DFT results

Ga4AlAsP2Sb2 (Cm) by DFT (PBE) -> volume per atom 25 Å³/atom
ordered NiGe0.5Si0.5 (No. 4), (100) surface plane, 4.6 Å film by DFT (PBEsol) -> average nearest-neighbor distance 2.331 Å, geometric slab thickness excluding atomic radii 3.204 Å, shortest nearest-neighbor distance 2.272 Å
Sn2Ge2H, 2D form, with F for the outermost H by rVV10 -> work function 7.4 eV
Al2NP (No. 156), Ga-for-Al substitution (Ga(Al)) (3-fold site), under -0.5% of biaxial strain in the (0001) plane (on the ordered crystal's own axes), 1 in 18 by DFT (PBEsol) -> calculated E_gap (HOMO-LUMO) 0.000 eV
TiWN (No. 156) by DFT (PBEsol) -> mean density of states in a window of roughly ±0.2 eV centred on E_F 0.424 states/eV per atom, average band velocity magnitude at E_F 5.246 10⁵ m/s
Ti2NbCN2 (No. 71), (001) surface plane, 4.6 Å film by DFT (PBE) -> calculated band gap E_g 0.0 eV
ordered Hf0.5Ti0.5Se2 (No. 7) by DFT (r2SCAN) -> lattice parameter along the a axis 6.322 Å, b 6.517 Å, unit-cell parameter c 6.562 Å
Y2O2Te (yttrium oxytelluride) (No. 139), (100) surface plane, 5.8 Å film by DFT (PBEsol) -> surface energy σ 1.4 J/m²
hcp gold, Pd substitutional (Pd(Au)), 1 in 36 by DFT (PBEsol) -> lattice parameter along the a axis 2.835 Å, unit-cell parameter c 4.871 Å, ⟨d⟩ from the doped site to its 12 NNs 2.865 Å, change in cell volume per atom -0.466 %
NiAs-type aluminum arsenide (No. 194) by DFT (PBEsol) -> lattice parameter along the a axis 3.743 Å, unit-cell parameter c 5.954 Å, theoretical density 4.684 g cm⁻³, average nearest-neighbor distance 2.624 Å, shortest nearest-neighbor distance 2.624 Å [lab value: AlAs (zincblende, F-43m): density 3.76 g/cm³ (calculated from lattice parameter)]
GeZrO4 (Cmmm), (010) surface, 13.4 Å film by DFT (r2SCAN) -> average nearest-neighbor distance 1.924 Å, geometric slab thickness excluding atomic radii 12.72 Å, shortest nearest-neighbor distance 1.840 Å
InGaAl3Sb5 (No. 8) by rev-vdW-DF2 -> electron effective mass 0.03 m_0
hcp zinc (No. 194), (0001) surface plane, 9.8 Å film by WC -> mean density of states in a window of roughly ±0.2 eV centred on E_F 0.211 states/eV per atom
PdNb2S6 (No. 12), 2D form, 1 layer by DFT (LDA) -> work function 5.7 eV
CeLaAl2Si2 (No. 44), (010) surface plane, 4.3 Å film by DFT (PBEsol) (remark: doubtful: it includes the strain energy of another functional's geometry) -> surface energy σ 1.3 J/m²
ordered MgS0.5Te0.5 (No. 156), Br-for-Te substitution (Br(Te)), 11.1% Br by DFT (LDA) -> lattice parameter along the a axis 4.241 Å, unit-cell parameter c 6.905 Å, ⟨d⟩ from the doped site to its 4 NNs 2.861 Å, change in cell volume per atom 0.439 %
Ti8C5 (No. 166), neutral Ti vacancy defect (Vac(Ti)) (4-fold site), 26-atom cell, Ti-rich by DFT (PBEsol) -> energy of formation 6.4 eV
Sn3MgO4 (No. 38) by PBE+D3(BJ) -> electron effective mass 0.32 m_0
CaLaAlO4 (No. 107), (100) surface plane, 9.3 Å film by MACE-MPA-0 (machine-learned potential) -> surface energy σ 1.3 J/m²
B-tantalum pentoxide, N-for-O substitution (N(O)) (site 2 of 3), 10% N by DFT (PBE) -> total spin moment per cell 1 μ_B, maximum site-projected spin moment 0.519 μ_B
Ge2N2O (No. 36), (010) surface plane, 8.8 Å film by PBE+D3(BJ) -> calculated band gap E_g 1.6 eV
w-indium nitride, (10-10) surface plane, 9.3 Å film by DFT (r2SCAN) -> surface energy σ 1.4 J/m²
paraelectric antimony sulfoiodide, Si-for-Sb substitution (Si(Sb)), 1 in 8 by rev-vdW-DF2 -> substitution energy 0.8 eV
Al4PAs2Sb (No. 156) by DFT (PBE) -> calculated minimum direct band gap 0.428 eV